{"compound": "In4O8Sn", "space_group": "C2/m, no. 12", "method": "PBEsol", "calculated E_gap [eV]": 1.15}
{"compound": "BeHg4Se5", "space_group": "I-4, no. 82", "method": "r²SCAN+SOC", "remark": "doubtful: the gap is so narrow that the bands may be crossed or inverted", "calculated E_gap [eV]": 0.05}